DFT results

1. amorphous InGaZnO4 (cooled at 270 K/ps), O atom (bonded to 3 In and 2 Zn at 2.08 to 2.43 Å), defect-free, quenched sample 7: LAK on r2SCAN geometries (remark: such values missed their lab check; a learned potential made the glass) quadrupole coupling C_Q of ¹⁷O 1.75 MHz